Within r2SCAN, Ba substituting for Sr in SrGa2 [P6/mmm] (1 in 8) is found to have an a of 4.316 Å, a unit-cell edge length c of 4.861 Å, an average nearest-neighbor distance at the 12-coordinate dopant site of 3.508 Å and a relative change in volume per atom of 1.702 %. A (001) film of HfZrSi2 (ca. 12 Å thick, in the ordered crystal's own setting, outermost Zr sites occupied by Ti) was studied in PBE, where its workfunction equals 3.48 eV.